At the HSE level, AsNa2Rb in R-3m shows a calculated band gap of 0.53 eV.

According to r²SCAN, chalcopyrite CdSnP2 in I-42d (+2.25% shear strain between [001] and [100]) has an energy relative to the unstrained cell of 1.736 meV/atom and a shear stress of 0.969 GPa.